DFT results

Within LDA, an ordered CdS0.75Se0.25(010) slab (#12) (5.8 Å thick film) (remark: doubtful: it includes the strain energy of another functional's geometry) is found to have a surface formation energy of 0.9 J m⁻².

Within r2SCAN+rVV10, a Ga6Mn5(010) slab (#71) (9.2 Å thick film) (remark: doubtful: it includes the strain energy of another functional's geometry) is found to have a surface formation energy of 1.7 J m⁻².

The (001) surface of Cs2PaF7 (C2/c) (13.9 Å film) was studied in PET-MAD-S 1.6 (machine-learned potential), where its surface formation energy equals 0.2 J m⁻².

Within PBEsol, an In2Te(001) slab (#12) (18.5 Å thick film) is found to have a surface formation energy of 0.1 J m⁻².

Within PBEsol, a SnIn2SrO6(11-20) slab (#148) (5.5 Å thick film) is found to have a surface formation energy of 0.9 J m⁻².

Within PBEsol, a Sn4CuAu2(001) slab (#12) (5.9 Å thick film) is found to have a surface formation energy of 0.6 J m⁻².

Within PBEsol, a SnLiBr3(010) slab (#11) (8.6 Å thick film) is found to have a surface formation energy of 0.1 J m⁻².

Within HSE06, an IrBaGeO6(11-20) slab (#149) (7.7 Å thick film) (remark: not the ground state; doubtful: it includes the strain energy of another functional's geometry) is found to have a surface formation energy of 0.6 J m⁻².

Within HSE06, an Al4CuPt(001) slab (#12) (14.1 Å thick film) (remark: doubtful: it includes the strain energy of another functional's geometry) is found to have a surface formation energy of 1.9 J m⁻².

a Cu2GeO3(010) slab (#9) (5.3 Å thick film) was studied in HISS (remark: doubtful: it includes the strain energy of another functional's geometry), where its surface formation energy equals 1.0 J m⁻².

a CdMg2Se3(010) slab (#9) (19.0 Å thick film) was studied in PBEsol, where its surface formation energy equals 0.4 J m⁻².

an AlRu4Ti3(100) slab (#139) (10.7 Å thick film) was studied in PET-OMAD-S (machine-learned potential), where its surface formation energy equals 2.7 J m⁻².